Calculated properties

DFT-PBEsol predicts that ordered Sn$_{0.25}$Si$_{0.75}$C (#38) (+0.8% axial strain in the [100] direction) has a minimum optical phonon frequency ω$_{min}$ at the Γ point (imaginary modes negative) of 153.1 1/cm.
EAM (force field) gives WMo$_{2}$ (#164) ((0001) in-plane biaxial strain of +1%, no out-of-plane cell relaxation) a minimum optical phonon frequency ω$_{min}$ at the Γ point (imaginary modes negative) of 155.3 1/cm.
PBE+D3(BJ) gives ordered In$_{0.5}$Ga$_{0.5}$P$_{0.5}$Sb$_{0.5}$ (#156) a minimum optical phonon frequency ω$_{min}$ at the Γ point (imaginary modes negative) of 42.12 1/cm.
PET-OMat-S (machine-learned potential) gives Pd$_{4}$Co$_{2}$Si$_{3}$ (#38) a minimum optical phonon frequency ω$_{min}$ at the Γ point (imaginary modes negative) of 82.69 1/cm.
DFT-PBEsol gives ordered Cd$_{0.75}$Hg$_{0.25}$S (#156) a minimum optical phonon frequency ω$_{min}$ at the Γ point (imaginary modes negative) of 26.94 1/cm.
GFN1-xTB (tight binding) gives WZrS$_{3}$Se (#156) (remark: doubtful: it relaxed to a cell whose proportions differ from the given one's by over 8%) a minimum optical phonon frequency ω$_{min}$ at the Γ point (imaginary modes negative) of 14.42 1/cm.
r2SCAN+rVV10 predicts that CuI-V (+2% axial strain in the [110] direction) has a minimum optical phonon frequency ω$_{min}$ at the Γ point (imaginary modes negative) of -31.44 1/cm.
DFT-PBE gives CuSbSeTe (#156) a minimum optical phonon frequency ω$_{min}$ at the Γ point (imaginary modes negative) of 14.01 1/cm.